First-principles data

At the r²SCAN level, rhombohedral Mn4CsS8 (R-3m, rhombohedral) shows a Wulff shape elongation of 1, an equilibrium morphology flatness of 2.2, a mean specific surface energy of the Wulff polyhedron of 0.258 J m-2 and a formation energy at a particle size of 5 nm of -0.877 eV atom⁻¹. According to derived from a search for surface states (r2SCAN), scheelite-type lead tungstate (I41/a, tetragonal) (remark: may differ on a face or cut of like energy) has a surface-to-bulk band gap ratio (semilocal DFT) of 100 %. At the G₀W₀@r2SCAN (with r2SCAN's spin-orbit coupling added) level, Na3PtIn3O8 (C2/m) shows a computed G0W0+SOC direct band gap of 3.70 eV and a computed offset of the smallest direct gap above the band gap in G0W0 with SOC of 0.03 eV. At the r²SCAN level, tetragonal NbAcO4 (I41/a, tetragonal) shows a formation energy per atom of -3.43 eV atom⁻¹.